Simulation summary

Task: estimate the r2SCAN meta-GGA result for HgBeF4 (P21/c).
Answer: bulk modulus 85 GPa